Ge2CdS2Te in P3m1 by GGA-PBEsol => softest optical mode frequency at q = 0 (negative if unstable) 36.61 1/cm
Hf2Pb in I4/mmm by r2SCAN+SOC => electronic DOS in a window of about ±0.2 eV centered on the Fermi energy 0.486 states/eV per atom, average band velocity magnitude at EF 3.533 10⁵ m/s